r2SCAN ΔSCF on HSE06 geometries run on monoclinic-phase (001) HfO2 on top of a-SiO2, added F atom (bonded to 2 Hf at 2.08 to 2.10 Å with an angle of 153°; 0.9 Å into the monoclinic HfO2 from the interface) at an O vacancy with added 2 F (charge 0; 0.1 Å into the amorphous SiO2 from the interface) in a stack (remark: atoms' shifts narrowly missed their lab check; one small model of the interface; atoms move off their sites) finished: core-level F 1s binding energy (from the valence band maximum of monoclinic HfO2, calibrated to one measured line) = 683.14 eV
r2SCAN ΔSCF on r2SCAN+rVV10 geometries run on clean (110) surface of tungsten, F atom (bonded to 2 W of the surface; one of 2 alike) of the adsorbed product of the step WF5* → WF4* + F* (earlier: WF6 dissociates at its bond to F), at a coverage of 0.88/nm² (remark: its lab check passed, but had no case like this; the product may have lower forms) finished: BE(F 1s) relative to the Fermi edge with single-line experimental calibration = 684.48 eV
PBEsol ΔSCF on r2SCAN+rVV10 geometries run on TiN(111), with a full layer of NH in the places of the next N, F atom (in ClF, which has no bond to the surface; bonded to Cl) of reacted ClF3 (split into ClF2 (on Ti) and F (on Ti)), coverage 1.08 per nm² (remark: its lab check passed, but had no case like this; an idealized termination; other products may be lower; a charge-transfer final state, so the main line may lie higher) finished: BE(F 1s) relative to the Fermi edge with single-line experimental calibration = 683.93 eV
PBEsol ΔSCF on r2SCAN+rVV10 geometries run on bare, unpassivated (-111) surface of the monoclinic polymorph of ZrO2, F atom (bonded to C, and to Zr of the surface; F-C 1.49 Å, F-surface Zr 2.51 Å) of intact adsorbed hexafluorobutadiene, at a coverage of 0.75/nm² (remark: its lab check passed, but had no case like this; at best metastable, as a reacted form is lower) finished: F 1s BE (vs. E_vac of the adsorbate-free surface, one-point calibration to experiment) = 690.69 eV
HSE06 ΔSCF on r2SCAN+rVV10 geometries run on (0001)-oriented β-Si3N4 with surface concentrations of 6.0 × 10¹⁴ OH/cm² and 6.0 × 10¹⁴ NH/cm², F atom (bonded to B; accepting an H bond from N; one of 2 alike) of intact adsorbed BF3, at a coverage of 0.67/nm² (remark: its lab check passed, but had no case like this; the surface is metastable, as it has a lower form; a bond of the surface opens) finished: F 1s BE (vs. E_vac of the adsorbate-free surface, one-point calibration to experiment) = 690.58 eV
PBEsol ΔSCF on r2SCAN+rVV10 geometries run on F/a-HfO2 at 6.7 F atoms nm⁻², F atom (bonded to H, and to Hf of the surface; donating an H bond to F) of intact adsorbed HF, at a coverage of 0.84/nm² (remark: its lab check passed, but had no case like this; one small patch, and a learned potential made the glass; the surface is metastable, as it has a lower form; at best metastable, as a reacted form is lower; a bond of the surface opens) finished: F 1s BE (vs. E_vac of the adsorbate-free surface, one-point calibration to experiment) = 692.78 eV
r2SCAN ΔSCF on r2SCAN+rVV10 geometries run on bare β-Ga2O3(010), F atom (in F4Mo; bonded to Mo, and to Ga of the surface; F-Mo 2.15 Å, F-surface Ga 1.87 Å) of reacted MoF6 (split into F4Mo (on Ga and O) and 2 × F (on Ga)), coverage 0.73 per nm² (remark: its lab check passed, but had no case like this; the surface is metastable, as it has a lower form; other products may be lower) finished: F 1s BE (vs. E_vac of the adsorbate-free surface, one-point calibration to experiment) = 691.36 eV
r2SCAN ΔSCF on r2SCAN+rVV10 geometries run on bare anatase TiO2(101), F atom (bonded to C; one of 7 alike) of intact adsorbed octafluorocyclobutane, coverage 0.86 per nm² (remark: its lab check passed, but had no case like this) finished: F 1s BE (vs. E_vac of the adsorbate-free surface, one-point calibration to experiment) = 694.21 eV
LAK ΔSCF on r2SCAN geometries run on HfO2/SiO2 (both amorphous) between (001)-oriented TiN electrodes with O added at an areal density of 1.7 nm⁻², added F atom (bonded to 2 Hf at 2.04 to 2.23 Å and 1 Ti at 2.25 Å; 2.1 Å into the amorphous HfO2 from the electrode's outer plane) at F on O's site (2.1 Å into the amorphous HfO2 from the electrode's outer plane) in a stack (remark: atoms' shifts narrowly missed their lab check; one small model of the interface; the stack has a lower, rebuilt form; the oxide's binding energies are probably too high) finished: F 1s CEBE (zero at EF, scale calibrated to one measured line) = 687.32 eV
r2SCAN ΔSCF on r2SCAN+rVV10 geometries run on hydroxylated MgO(111), with 13.1 bridging OH per nm², F atom (bonded to 3 Mg of the surface) of reacted WF6 (split into F5OW (with O from the slab, with no bond to the surface) and F (on Mg)), coverage 1.09 per nm² (remark: its lab check passed, but had no case like this; other products may be lower) finished: F 1s BE (vs. E_vac of the adsorbate-free surface, one-point calibration to experiment) = 687.59 eV
r2SCAN ΔSCF on r2SCAN+rVV10 geometries run on GaN(10-10) (clean surface), F atom (bonded to Ga of the surface; F-surface Ga 1.78 Å) of reacted SF6 (split into F3S (on N), F (on N) and 2 × F (on Ga)), at a coverage of 1.01/nm² (remark: its lab check passed, but had no case like this; other products may be lower) finished: F 1s BE (vs. E_vac of the adsorbate-free surface, one-point calibration to experiment) = 688.63 eV
r2SCAN ΔSCF on r2SCAN+rVV10 geometries run on clean (0001) surface of cobalt, F atom (bonded to Hf, and to Co of the surface; one of 2 alike) of intact adsorbed HfF4, at a coverage of 1.19/nm² (remark: its lab check passed, but had no case like this) finished: BE(F 1s) relative to the Fermi edge with single-line experimental calibration = 684.09 eV